DFT results

- monoclinic ordered Mg0.5Cd0.5Se0.25Te0.75 [C2], neutral Mg antisite on the Cd site (next to 4 Te), simulation box of 32 atoms: r2SCAN+D4 calculated maximum bandgap in the neighbourhood of the Fermi energy 1.759 eV, calculated occupied-unoccupied gap 1.759 eV